DFT results

At the PBEsol+DMFT level, Cr3Si-type PtMo3 shows a largest local d moment surviving at long times in the paramagnet of 0.103 μ_B, a maximum instantaneous local moment of a d shell of 1.779 μ_B and a ratio of the quasiparticle effective mass to the band mass of 1.123.
At the PBEsol+DMFT level, rhodium orthovanadate (RhVO4) [I4_1md, #109] shows a largest local d moment surviving at long times in the paramagnet of 0.027 μ_B and a maximum instantaneous local moment of a d shell of 1.413 μ_B.
According to PBEsol+DMFT, NiAs-type titanium(II) selenide [P6_3/mmc, #194] (biaxial ε_∥ = -1%, (11-20) plane) has a largest local d moment surviving at long times in the paramagnet of 0.247 μ_B, a maximum instantaneous local moment of a d shell of 1.667 μ_B and a ratio of the quasiparticle effective mass to the band mass of 1.353.
At the PBEsol+DMFT level, TiHf2SiC4 [P3m1, #156] shows a largest local d moment surviving at long times in the paramagnet of 0.000 μ_B and a maximum instantaneous local moment of a d shell of 1.463 μ_B.
According to PBEsol+DMFT, Ru2YGeP [I4mm, #107] has a largest local d moment surviving at long times in the paramagnet of 0.000 μ_B, a maximum instantaneous local moment of a d shell of 1.441 μ_B and a ratio of the quasiparticle effective mass to the band mass of 1.072.
At the PBEsol+DMFT level, 3R-MoTe2 [R3m] shows a largest local d moment surviving at long times in the paramagnet of 0.000 μ_B and a maximum instantaneous local moment of a d shell of 1.786 μ_B.
At the PBEsol+DMFT level, Ti3Ge [Pm-3m, #221] shows a largest local d moment surviving at long times in the paramagnet of 0.287 μ_B, a maximum instantaneous local moment of a d shell of 1.668 μ_B and a ratio of the quasiparticle effective mass to the band mass of 1.283.
According to PBEsol+DMFT, A15 PtCr3 has a largest local d moment surviving at long times in the paramagnet of 0.614 μ_B, a maximum instantaneous local moment of a d shell of 2.148 μ_B and a ratio of the quasiparticle effective mass to the band mass of 1.641.
According to PBEsol+DMFT, NiGa2S4 [C2/m] has a largest local d moment surviving at long times in the paramagnet of 1.773 μ_B and a maximum instantaneous local moment of a d shell of 1.848 μ_B.
According to PBEsol+DMFT, Sn2PtFeNb2 [I-42d, #122] has a largest local d moment surviving at long times in the paramagnet of 0.066 μ_B and a maximum instantaneous local moment of a d shell of 1.736 μ_B.
At the PBEsol+DMFT level, Hf2Nb2Zn [I4/mmm] shows a largest local d moment surviving at long times in the paramagnet of 0.109 μ_B, a maximum instantaneous local moment of a d shell of 1.739 μ_B and a ratio of the quasiparticle effective mass to the band mass of 1.053.
At the PBEsol+DMFT level, AlAuTi [Immm, #71] shows a largest local d moment surviving at long times in the paramagnet of 0.352 μ_B, a maximum instantaneous local moment of a d shell of 1.692 μ_B and a ratio of the quasiparticle effective mass to the band mass of 1.301.
According to PBEsol+DMFT, SnNi2Zr2 [Cmmm, #65] has a largest local d moment surviving at long times in the paramagnet of 0.046 μ_B, a maximum instantaneous local moment of a d shell of 1.036 μ_B and a ratio of the quasiparticle effective mass to the band mass of 1.089.
According to PBEsol+DMFT, GaMo2C MAX phase [P6_3/mmc, #194] has a largest local d moment surviving at long times in the paramagnet of 0.083 μ_B, a maximum instantaneous local moment of a d shell of 1.747 μ_B and a ratio of the quasiparticle effective mass to the band mass of 1.098.
At the PBEsol+DMFT level, Al2PtRu [P4/mmm, #123] shows a largest local d moment surviving at long times in the paramagnet of 0.000 μ_B, a maximum instantaneous local moment of a d shell of 1.362 μ_B and a ratio of the quasiparticle effective mass to the band mass of 1.063.
At the PBEsol+DMFT level, NiSbTe [P3m1, #156] shows a largest local d moment surviving at long times in the paramagnet of 0.032 μ_B, a maximum instantaneous local moment of a d shell of 0.985 μ_B and a ratio of the quasiparticle effective mass to the band mass of 1.098.